free-standing (011) slab of polar orthorhombic (Pca21) HfO2 with 8 cation layers, polar axis c, with 3 HF taken up on each face per 37 Å² cell by r2SCAN+rVV10 (remark: not checked against measurements) → mean bond length in cation layer 1 (counted from the polarization's positive face) 2.085 Å, mean bond length in cation layer 2 (counted from the polarization's positive face) 2.120 Å, mean bond length in cation layer 3 (counted from the polarization's positive face) 2.122 Å, mean bond length in cation layer 4 (counted from the polarization's positive face) 2.119 Å, mean bond length in cation layer 5 (counted from the polarization's positive face) 2.116 Å, mean bond length in cation layer 6 (counted from the polarization's positive face) 2.121 Å
isolated slab with 3 metal-atom layers built from bulk P42/nmc ZrO2 in the (101) orientation, indexed on a 3.6 × 3.6 × 5.2 Å cell, with 4 H2O taken up on each face per 45 Å² cell by r2SCAN+rVV10 (remark: not checked against measurements) → mean bond length in cation layer 1 (counted from the surface, mean of both faces) 2.128 Å, mean bond length in cation layer 2 (counted from the surface, mean of both faces) 2.148 Å
free-standing (011) slab of monoclinic (P21/c) Hf0.5Zr0.5O2 with 8 cation layers, Hf and Zr in alternate planes, at +3% biaxial strain, bare by r2SCAN+rVV10 (remark: not checked against measurements) → mean bond length in cation layer 1 (counted from the face with the higher vacuum level) 2.063 Å, mean bond length in cation layer 2 (counted from the face with the higher vacuum level) 2.138 Å, mean bond length in cation layer 3 (counted from the face with the higher vacuum level) 2.134 Å, mean bond length in cation layer 4 (counted from the face with the higher vacuum level) 2.148 Å, mean bond length in cation layer 5 (counted from the face with the higher vacuum level) 2.147 Å, mean bond length in cation layer 6 (counted from the face with the higher vacuum level) 2.139 Å